First-principles data

Q: What does LC-ωPBE-D3(BJ)/SMD//B3LYP-D4 give for the reaction of the OH⁻ anion with GeH3–SnH3 (model compound for GeSn) that cleaves the Ge–Sn linkage in water (3 further explicit waters, etchant at 1 mol/L, direct path with no adduct) (remark: this method missed its lab check; the change with temperature is unreliable)?
A: The log10(k_Eyring/s⁻¹) per bond at 80 °C with 1 mol/L etchant is -5.2.

Q: What does r2SCAN-D4/SMD//B3LYP-D4 give for H3O⁺-assisted cleavage of the Si–O bond by HF in water for the Si(OSiH3)(OH)2-OH cluster model of SiO2 (3 further explicit waters, etchant at 1 mol/L, its parts already together, associative path) (remark: this method missed its lab check; the change with temperature is unreliable)?
A: The log₁₀(k_TST/s⁻¹) per bond (80 °C, [preassociated etchant] = 1 M) is 2.4.

Task: estimate the PBE0-D3(BJ)/SMD//B3LYP-D4 result for the aqueous cleavage of the In-P bond of InCl2(H2O)-PH2 (a cluster model of InP) by water (3 further explicit waters, in pure water, hydrolysis) (remark: this method missed its lab check; the change with temperature is unreliable; the metal has fewer neighbors than in many solids, so may react far more easily than its film; the metal may hold too few waters; ωB97M-V's barriers on metals are below measured ones).
Answer: log10 of the pseudo-first-order Eyring rate constant per bond in s⁻¹ at 80 °C in pure water 1.6 and log10 of the pseudo-first-order Eyring rate constant per bond in s⁻¹ at 160 °C in pure water 2.0

Q: What does ωB97M-V/C-PCM//B3LYP-D4 give for Si(OH)3–OSi(OH)F2 + H2O (aqueous Si–O cleavage, SiO2 cluster model) (3 further explicit waters, in pure water, associative path) (remark: this method missed its lab check; the change with temperature is unreliable)?
A: The log10 of the pseudo-first-order Eyring rate constant per bond in s⁻¹ at 80 °C in pure water is -0.1 and the log10 of the pseudo-first-order Eyring rate constant per bond in s⁻¹ at 160 °C in pure water is 0.3.

Task: estimate the ωB97M-V/C-PCM//B3LYP-D4 result for hydrolytic Si–Ge cleavage facilitated by aqueous F⁻ in a Si(GeH3)(OH)2-GeH3 cluster representing SiGe (3 further explicit waters, etchant at 1 mol/L, direct path with no adduct) (remark: this method missed its lab check; the change with temperature is unreliable; ωB97M-V's barriers for Ge and SiGe are far above those from measured etch rates).
Answer: log10(k_Eyring/s⁻¹) per bond at 80 °C with 1 mol/L etchant 3.7

Q: What does r2SCAN-D4/SMD//B3LYP-D4 give for the aqueous cleavage of the Si-N bond of SiF3-N(SiH3)2 (a cluster model of silicon nitride) by F⁻ (3 further explicit waters, etchant at 1 mol/L, associative path) (remark: this method missed its lab check; the change with temperature is unreliable; ωB97M-V's Si-N barriers are far below those from measured etch rates)?
A: The log10(k_Eyring/s⁻¹) per bond at 80 °C with 1 mol/L etchant is 6.1.

Q: What does r2SCAN-D4/SMD//B3LYP-D4 give for wet-chemical scission of the organosilicate low-k model compound Si(OSiH3)2(CH3)–OSiH3 at its Si–O bond by two molecules of HF in aqueous medium (3 further explicit waters, etchant at 1 mol/L, its parts already together, direct path with no adduct) (remark: this method missed its lab check; the change with temperature is unreliable)?
A: The log₁₀(k_TST/s⁻¹) per bond (80 °C, [preassociated etchant] = 1 M) is 1.4.

Q: What does LC-ωPBE-D3(BJ)/SMD//B3LYP-D4 give for the Ta-O hydrolysis step in acidic wet etching of Ta2O5 (modeled by the TaO(OH)2-OTaO(OH)2 cluster) with aqueous H3O⁺ (1 further explicit water, etchant at 1 mol/L, hydrolysis) (remark: this method missed its lab check; the change with temperature is unreliable; rough, as its top isn't a saddle; the metal has fewer neighbors than in many solids, so may react far more easily than its film; the metal may hold too few waters; with so few waters the separated reactants lie too high, so the etchant seems too reactive; ωB97M-V's barriers on metals are below measured ones; forms with a further bridge, which can be much lower, were left out)?
A: The log10(k_Eyring/s⁻¹) per bond at 80 °C with 1 mol/L etchant is 3.8 and the log10(k_Eyring/s⁻¹) per bond at 160 °C with 1 mol/L etchant is 5.3.

Q: What does r2SCAN-D4/SMD//B3LYP-D4 give for F⁻ attack on a Sn(OH)3-OSn(OH)3 cluster representing SnO2 with Sn–O bond rupture in aqueous medium (6 further explicit waters, etchant at 1 mol/L, a path on which the metal first binds the new group) (remark: this method missed its lab check; the change with temperature is unreliable; rough, as its top isn't a saddle; a lower path may exist; the metal has fewer neighbors than in many solids, so may react far more easily than its film; the metal may hold too few waters; ωB97M-V's barriers on metals are below measured ones; forms with a further bridge, which can be much lower, were left out)?
A: The log10(k_Eyring/s⁻¹) per bond at 80 °C with 1 mol/L etchant is 0.2.

Q: What does LC-ωPBE-D3(BJ)/SMD//B3LYP-D4 give for the aqueous cleavage of the Si-N bond of Si(NH2)2(OH)-NHSiH3 (a cluster model of silicon nitride) by water (helped by ethylenediamine) (3 further explicit waters, etchant at 1 mol/L, associative path) (remark: this method missed its lab check; the change with temperature is unreliable; ωB97M-V's Si-N barriers are far below those from measured etch rates)?
A: The log10(k_Eyring/s⁻¹) per bond at 80 °C with 1 mol/L etchant is 2.2.

Q: What does PBE0-D3(BJ)/SMD//B3LYP-D4 give for the reaction in water of the OH⁻ anion with the silicon nitride model compound Si(NH2)(OH)2-N(SiH3)2 to break the Si–N bond (3 further explicit waters, etchant at 1 mol/L, associative path) (remark: this method missed its lab check; the change with temperature is unreliable; ωB97M-V's Si-N barriers are far below those from measured etch rates)?
A: The log10(k_Eyring/s⁻¹) per bond at 80 °C with 1 mol/L etchant is 4.4.

Task: estimate the r2SCAN-D4/SMD//B3LYP-D4 result for the aqueous oxidation of the Si-H bond of Si(AsH2)(SiH3)(OH)-H (a cluster model of silicon with arsenic) by peracetic acid (3 further explicit waters, etchant at 1 mol/L, one-step oxidation) (remark: this method missed its lab check; the change with temperature is unreliable).
Answer: log10(k_Eyring/s⁻¹) per bond at 80 °C with 1 mol/L etchant 2.2

Task: estimate the ωB97M-V/C-PCM//B3LYP-D4 result for aqueous-phase Sn–N bond scission by F⁻ in the model cluster Sn(OH)3-NHSn(OH)3 for the oxidised surface of tin nitride (3 further explicit waters, etchant at 1 mol/L, a path on which the metal first binds the new group) (remark: this method missed its lab check; the change with temperature is unreliable; the metal has fewer neighbors than in many solids, so may react far more easily than its film; the metal may hold too few waters; ωB97M-V's barriers on metals are below measured ones; forms with a further bridge, which can be much lower, were left out).
Answer: log10(k_Eyring/s⁻¹) per bond at 80 °C with 1 mol/L etchant 2.7

Task: estimate the LC-ωPBE-D3(BJ)/SMD//B3LYP-D4 result for the reaction in water of the HF2⁻ anion with the silicon nitride model compound SiF3-N(SiH3)2 to break the Si–N bond (3 further explicit waters, etchant at 1 mol/L, associative path) (remark: this method missed its lab check; the change with temperature is unreliable; ωB97M-V's Si-N barriers are far below those from measured etch rates).
Answer: log10(k_Eyring/s⁻¹) per bond at 80 °C with 1 mol/L etchant 6.5

Q: What does LC-ωPBE-D3(BJ)/SMD//B3LYP-D4 give for the aqueous oxidation of the Ge-Si bond of Ge(SiH3)(OH)2-SiH3 (a cluster model of SiGe) by peracetic acid with HF (3 further explicit waters, etchant at 1 mol/L, its parts already together, multistep oxidation) (remark: this method missed its lab check; the change with temperature is unreliable; ωB97M-V's barriers for Ge and SiGe are far above those from measured etch rates)?
A: The log₁₀(k_TST/s⁻¹) per bond (80 °C, [preassociated etchant] = 1 M) is -1.7.

Task: estimate the ωB97M-V/C-PCM//B3LYP-D4 result for the Si–Si bond-breaking reaction in H2O solution between HF and an edge Si(OH)2-Si unit of the H-saturated Si10 cage representing a silicon (100) facet (3 further explicit waters, etchant at 1 mol/L, associative path) (remark: this method missed its lab check; the change with temperature is unreliable; the vibrations don't confirm a saddle).
Answer: log10(k_Eyring/s⁻¹) per bond at 80 °C with 1 mol/L etchant 0.7